Computed values

compound  space group  measured  functional  result
monoclinic Rb₃MnGa₂O₆(OH)₄  P2  -  HSE06  theoretical least direct gap 1.73 eV; theoretical band gap with spin-orbit coupling 1.73 eV
monoclinic SbB₂O₃F₃  Cm  -  HSE06  theoretical least direct gap 5.73 eV
tetragonal Ca₂CrMn₂P₂O₂  I4/mmm  -  HSE06  theoretical least direct gap 0.89 eV
trigonal ThAg₂P₂  P3̄m1  -  HSE06  theoretical least direct gap 1.80 eV
tetragonal BiAuO(SO₄)  P4̄2₁m  -  r2SCAN+rVV10  theoretical least direct gap 0.89 eV
orthorhombic CaFeO₃  -  -  HSE06  theoretical least direct gap 0.83 eV
triclinic LiLu(NO₃)₄  P1  -  HSE06  theoretical least direct gap 5.83 eV; density 1.79 g/cm³; energy above competing phases 5 meV/atom
monoclinic Cu₂WS₇  Cm  -  r2SCAN+D4  theoretical least direct gap 1.72 eV
orthorhombic IrSbP  Pbca  -  HSE06  theoretical least direct gap 1.34 eV; theoretical band gap with spin-orbit coupling 1.29 eV
orthorhombic GeSe₃  Pmn2₁  -  r2SCAN+rVV10  theoretical least direct gap 1.23 eV
monoclinic Mn₅O₈  C2/m  density = 4.85 g/cm³ (monoclinic, 293 K)  HSE06  theoretical least direct gap 2.66 eV; density 4.94 g/cm³; energy above competing phases 19 meV/atom
monoclinic BaB₅O₇N  P2₁  -  r2SCANh  theoretical least direct gap 8.38 eV; density 4.52 g/cm³; energy above competing phases 31 meV/atom
PbBe(CO3)2  C2  -  HSE06  theoretical least direct gap 6.21 eV; density 4.31 g/cm³; energy above competing phases -5 meV/atom
monoclinic Y₂ScAlO₆  P2₁/c  -  HSE06  theoretical least direct gap 6.47 eV; theoretical band gap with spin-orbit coupling 6.29 eV
ZnAl2SiO6  P21/c  -  r²SCAN  theoretical least direct gap 4.56 eV
trigonal MgBeMo₂N₄  P3m1  -  r²SCAN  theoretical least direct gap 1.14 eV